Rb4SiO4 [#2] (ε_[100] = -3%, uniaxial) was studied in HSE06@PBE, where its computed band gap equals 4.39 eV.
ordered Zr0.5Ti0.5PdSi [#115] (ordered, space group P-4m2, 33% unlike pairs) was studied in N12-SX, where its computed band gap equals 0.00 eV.
Within HSE06+D3(BJ), C14H6Br2O2 [#2] (at 8 gigapascals) (remark: doubtful: the cell isn't fully relaxed) is found to have a computed band gap of 1.71 eV.
C12H4F4Cl2Se2 [#2] was studied in HSE06+D3, where its computed band gap equals 2.66 eV.